First-principles data

1. Cr2PdTe4 (I41/amd), neutral V_Cr defect, 28-atom cell, chemical potentials of the pure elements: PET-OMat-S (machine-learned potential) formation energy 1.5 eV
2. CuIn4Pd (I422), neutral N_i defect, 24-atom cell, chemical potentials of the pure elements: DFT-r2SCAN formation energy 1.0 eV